Computed values

Compound & Case & Theory & Remark & Result \\
\hline
amorphous multicomponent oxide with In, Ga and Zn cations in a mole ratio of 3:2:1 & O atom (bonded to 2 In and 2 Ga; 3.65 Å from the defect) at an O vacancy (charge +2; the missing O was bonded to 1 In and 2 Ga; nearest metals In at 2.2 Å, Ga at 2.4 Å, Ga at 3.2 Å, In at 3.7 Å and Ga at 3.8 Å) & r²SCAN & such values missed their lab check; a learned potential made the glass & quadrupole coupling C_Q of ¹⁷O 2.85 MHz; field-gradient asymmetry η 0.42 \\
amorphous In-Ga-O with In:Ga = 1:5 & O atom (bonded to 1 In and 2 Ga at 1.81 to 2.31 Å), pristine structure from quench run 6 & LAK on r2SCAN geometries & such values missed their lab check; a learned potential made the glass & quadrupole coupling C_Q of ¹⁷O 4.63 MHz \\
amorphous In-Ga-O with In:Ga = 1:2 & O atom (bonded to 3 Ga; 2.46 Å from the defect) at an O vacancy (charge +2; the missing O was bonded to 3 Ga; nearest metals Ga at 1.9 Å, Ga at 2.2 Å, Ga at 2.6 Å, In at 2.8 Å and Ga at 3.1 Å) & HSE06 on r2SCAN geometries & such values missed their lab check; a learned potential made the glass; includes a lasting rearrangement of the glass & quadrupole coupling C_Q of ¹⁷O 6.49 MHz \\
amorphous Ga-Zn oxide (Ga:Zn = 5:1) & O atom (bonded to 3 Ga; 2.27 Å from the defect) at an O vacancy (charge 0; the missing O was bonded to 3 Ga; nearest metals Ga at 1.5 Å, Ga at 1.5 Å, Ga at 2.4 Å, Ga at 2.9 Å and Ga at 3.3 Å) & HSE06 on r2SCAN geometries & such values missed their lab check; a learned potential made the glass & quadrupole coupling C_Q of ¹⁷O 4.56 MHz \\
amorphous In-Zn-O with In:Zn = 1:1 & O atom (bonded to 3 In; 3.11 Å from the defect) at an O vacancy holding two H (charge 0; as two H on metals; the missing O was bonded to 3 In and 1 Zn; nearest metals Zn at 1.9 Å, In at 2.1 Å, In at 2.2 Å, In at 2.8 Å and In at 3.0 Å) & HSE06 on r2SCAN geometries & such values missed their lab check; a learned potential made the glass & quadrupole coupling C_Q of ¹⁷O 5.90 MHz \\
amorphous In-Ga oxide (In:Ga = 2:1) & O atom (bonded to 2 In and 1 Ga; to 3 In and 1 Ga without the defect; 2.78 Å from the defect) at an O vacancy with one H 2.6 Å away (charge -1; as H on metal; the missing O was bonded to 3 In and 1 Ga; the metals nearest to the vacant site are In at 1.7 Å, Ga at 2.2 Å, In at 2.2 Å, Ga at 2.5 Å and Ga at 3.5 Å) & LAK on r2SCAN geometries & such values missed their lab check; a learned potential made the glass; metals trap two of the electrons, and in HSE06 such forms are almost never as stable as charge +1 & quadrupole coupling C_Q of ¹⁷O 4.12 MHz \\